DFT results

When Rb2KNaCl4 in Imma, #74 is calculated with r2SCAN+rVV10, the rubidium 4p occupation number per atom is 6.0, the DOS-weighted average of E − E_VBM over occupied Rb 4p states is -8.28 eV, the potassium 3p occupation number per atom is 6.0, the DOS-weighted average of E − E_VBM over occupied K 3p states is -10.67 eV, the chlorine 3p occupation number per atom is 5.8 and the DOS-weighted average of E − E_VBM over occupied Cl 3p states is -0.47 eV.

We ran DFT-r2SCAN on FrRb2SiF7 in P4/mbm and found that its rubidium 4p occupation number per atom is 6.0, its DOS-weighted average of E − E_VBM over occupied Rb 4p states is -8.42 eV, its silicon 3p occupation number per atom is 0.6, its DOS-weighted average of E − E_VBM over occupied Si 3p states is -5.71 eV, its fluorine 2p occupation number per atom is 5.7 and its DOS-weighted average of E − E_VBM over occupied F 2p states is -3.24 eV.

When Y2Ir3CuGe4 in P-4m2, #115 is calculated with DFT-r2SCAN, the ε1 at 633 nm is -6.1 and the imaginary part of the dielectric function at 633 nm is 11.

We ran r2SCAN+rVV10 on Cs3PrNd2Te6 in C2/m and found that its effective hole mass parallel to a is 0.42 m_e, its hole effective mass along the b axis is 0.42 m_e and its hole effective mass perpendicular to the ab plane is 2.4 m_e.

We ran r2SCAN+rVV10 on KCaPuCl6 in P-31c, #163 and found that its Pu-projected spin moment magnitude from a calculation with spin-orbit coupling is 4.55 Bohr magnetons and its total spin magnetization with SOC is 4.86 μB per formula unit.

When Ac2MnCrO6 in Cmmm, #65 is calculated with DFT-HSE06, the theoretical min. direct gap is 2.42 eV.

When La2Sc2Mg15 in R-3m, #166 is calculated with DFT-r2SCAN, the average Bader volume of La is 31.4 Å^3, the average Bader volume of Sc is 20.2 Å^3 and the average Bader volume of Mg is 22.2 Å^3.

When RaSr3Pb2 in Pmc21, #26 is calculated with DFT-r2SCAN, the formation enthalpy is -0.69 eV atom⁻¹.

When BaFeN3 in Pmc21, #26 is calculated with DFT-r2SCAN, the energy separation to the next valence band of the same spin is 0.00 eV.

When Pd2Pt5Si3 in Cmc21 is calculated with DFT-r2SCAN, the atomic volume is 14.8 Å³/atom.

When beta-krypton(II) fluoride in P42/mnm, #136 is calculated with DFT-HSE06, the theoretical min. direct gap is 5.04 eV and the theoretical SOC-corrected band gap is 4.77 eV.

We ran DFT-r2SCAN on KGaAs2O7 in P-1 and found that its elastic modulus c24 is 16.8 GPa, its elastic modulus c25 is -2.3 GPa, its elastic modulus c26 is -19.0 GPa, its elastic modulus c34 is 12.4 GPa, its elastic modulus c35 is -11.0 GPa and its elastic modulus c36 is -9.7 GPa.